First-principles data

We ran r2SCAN ΔSCF on an O atom (neighbours Ga at 1.93 Å (which has 4 O), In at 2.12 Å (4 O), In at 2.18 Å (5 O), In at 2.42 Å (6 O); 2.65 Å from the defect) at an O vacancy with one H 4.3 Å away (charge -1; as H on metal; the missing O was bonded to 1 In and 2 Ga; the metals nearest to the vacant site are Ga at 1.6 Å, Ga at 1.7 Å, In at 1.8 Å, Ga at 2.7 Å and Ga at 4.2 Å) in amorphous indium-gallium oxide (1:1 In:Ga) (remark: not checked against measurements; a learned potential made the glass; metals trap two of the electrons, and in HSE06 such forms are almost never as stable as charge +1; without the cell's charged background, about 0.2 eV higher per unit of positive charge) and found that its O 1s core-level binding energy shift relative to the O average in the defect-free film is 0.40 eV.